DFT results

compound	symmetry	system	theory	remark	result	observed
trigonal Y2ScAg3S6	P31m	-	SCAN+rVV10	-	formation energy -1.54 eV per atom	-
(110)-oriented tetragonal MoRh4 surface	I4/m	t_film = 8.5 Å	DFT (r2SCAN)	-	density of states within about 0.2 eV of the Fermi level 1.179 states/eV per atom	-
trigonal Mg3Y3CuZnGa	P3	neutral Y interstitial, 27-atom supercell	hybrid DFT (HSE06)	-	density of states within about 0.4 eV of the Fermi level 0.492 states/eV per atom	-
Pb3O4	Pbam	(100) surface, 6.8 Å film	DFT-LDA	-	electron affinity 4.88 eV	-
(10-11)-oriented rhombohedral Y4SeS2 surface	R-3m	t_film = 10.0 Å	DFT (PBEsol)	-	density of states within about 0.2 eV of the Fermi level 0.692 states/eV per atom	-
rhombohedral LuOBr	R-3m	free-standing 2D crystal, 1 layer thick	MS0	-	electron affinity 3.08 eV	-
(11-20)-oriented rhombohedral CoCu surface	R-3m	t_film = 5.0 Å	DFT (PBEsol)	-	work function 4.48 eV	-
La2ScGe2	-	film with its surfaces parallel to the (100) planes, roughly 8 angstroms thick, using the ordered phase's crystallographic axes	hybrid DFT (HSE06)	-	density of states within about 0.2 eV of the Fermi level 0.840 states/eV per atom	-
tetragonal Li2TlI2Cl	I-42m	-	DFT (PBEsol)	doubtful: the cell and its end members may not have kept one structure	energy of mixing from Li2TlI3 and Li2TlCl3 in the P-4m2 structure 26.79 meV/atom	-
orthorhombic HfTaPt2Si2	Pmn21	-	DFT-LDA	-	volume 15.0 Å³ per atom	-
tetragonal Zr2Ni2Ag	P4/mbm	-	DFT (r2SCAN)	-	lattice constant a 7.097 Å; lattice constant c 3.269 Å; density 8.223 g/cm³; mean distance to the nearest neighbour 2.614 Å; shortest distance between two atoms 2.509 Å	-
(001)-oriented monoclinic IrGeSe surface	P21	t_film = 14.2 Å	HSE12s	-	work function 4.78 eV	-
orthorhombic Cu2ZnGeSe4	Fmm2	-	DFT (r2SCAN)	-	lattice constant a 7.891 Å; lattice constant b 7.899 Å; lattice constant c 11.19 Å; density 5.535 g/cm³; mean distance to the nearest neighbour 2.406 Å; mean distance from Cu to its 4 nearest neighbours 2.393 Å	Cu2ZnGeSe4 (tetragonal): density = 5.5 g/cm³ (experimental)
Pd13Te3	Fd-3m	-	BEEF-vdW	doubtful: it includes the strain energy of another functional's geometry	formation energy -0.21 eV per atom	-
monoclinic Sr6Zn5Al	P2/m	Sn incorporated on the Al sublattice, 1 out of 4	DFT (r2SCAN)	-	lattice constant a 5.489 Å; lattice constant b 7.883 Å; lattice constant c 8.690 Å; mean distance from the doped site to its 14 nearest neighbours 3.627 Å; change in volume per atom 0.374 %	-
Y2PdGa	Fm-3m	neutral Pd-on-Y antisite, 32-atom cell	r²SCAN+SOC	-	density of states within about 0.4 eV of the Fermi level 0.589 states/eV per atom	-
monoclinic VPt4S3Se7	Cm	-	mBEEF	-	density of states within about 0.4 eV of the Fermi level 0.253 states/eV per atom; spin polarisation near the Fermi level 36.76 %; largest spin moment on one atom 1.839 μB	-
(001)-oriented orthorhombic Au5Cu6Zn surface	Immm	t_film = 17.7 Å	DFT (PBEsol)	-	work function 4.87 eV	-
hexagonal Sc2Ru12P7	P-6	neutral missing Sc atom (15-fold site), 42-atom supercell	HSEsol	-	density of states within about 0.4 eV of the Fermi level 0.381 states/eV per atom	-
tetragonal SrNiSi3	I4mm	-	hybrid DFT (HSE06)	-	density of states within about 0.2 eV of the Fermi level 0.263 states/eV per atom	-
MgYTl	-	(10-10) film, about 13 Å thick, with Au for the outermost Tl	DFT (PBEsol)	-	density of states within about 0.2 eV of the Fermi level 0.482 states/eV per atom	-
rhombohedral BaBiO3	R3	neutral missing Ba atom (site 2 of 2), pure-element reservoirs, 30-atom supercell	MACE-MPA-0 (machine-learned potential)	-	formation energy 5.91 eV	-
CaMgSb2	-	film with its surfaces parallel to the (100) planes, thickness ≈ 9 Å, indexed as {100} in the underlying tetragonal cell	DFT (r2SCAN)	-	theoretical smallest direct gap 0.291 eV	-
orthorhombic K2NaFeO3	Cmme	As incorporated on the O sublattice (next to 1 Fe), 1 out of 12	DD-PBE0	-	theoretical widest gap near the Fermi level 1.869 eV; theoretical gap between filled and empty levels 1.869 eV; net spin moment of the cell 1 μB; largest spin moment on one atom 3.849 μB	-
CdZn2Se2Te	P3m1	(11-20) surface, 4.2 Å film	HISS+SOC	-	theoretical band gap 3.37 eV	-
rhombohedral Rb2LiGaF6	R-3m	Al incorporated on the Ga sublattice (site 2 of 2), 1 out of 4	HISS	-	theoretical widest gap near the Fermi level 10.14 eV; theoretical gap between filled and empty levels 10.14 eV	-
rhombohedral Sb4S3SeTe2	R3m	I incorporated on the S sublattice (site 2 of 3), 16.7% I doping	HSE06+D3(BJ)	doubtful	net spin moment of the cell 0.975 μB	-
tetragonal ordered BaIn0.5Ga3.5	P-4m2	neutral interstitial O atom, 30-atom supercell	DFT (PBEsol)	-	density of states within about 0.4 eV of the Fermi level 0.268 states/eV per atom	-
Ga6Te4SeS	-	sheet	hybrid DFT (HSE06)	-	lattice constant a 3.976 Å; lattice constant b 22.93 Å; height between the outermost atoms 5.521 Å	-
InAl3P4	P-4m2	Hg substituting for Al (site 1 of 2), 1 in 12	DFT-LDA	doubtful: it includes the strain energy of another functional's geometry	substitution energy 2.26 eV	-
(100)-oriented orthorhombic MgZn2S2Se surface	Imm2	t_film = 11.7 Å	r²SCAN+D3(BJ)-ATM	-	surface energy 0.61 J/m²	-
hexagonal Na3Sr3AsSb2	P-62m	-	DFT (PBEsol)	-	volume 29.7 Å³ per atom	-